[WC] In5AlP6 (P-4m2), ε = +2.4% along [001], all other strain components zero: electron band mass = 0.05 mₑ
[PBE+D3(BJ)] In3Al4P3As4 (R3m), external pressure of 1.5 GPa: electron band mass = 0.37 mₑ